First-principles data

* low-density a-InGaZnO₄ model with ρ = 5.24 g·cm⁻³, O atom (bonded to 1 In, 1 Ga and 1 Zn at 1.89 to 2.05 Å), quenched, defect-free, sample ID 4: r²SCAN with semicore states (remark: such values missed their lab check; a learned potential made the glass) quadrupole coupling C_Q of ¹⁷O 4.78 MHz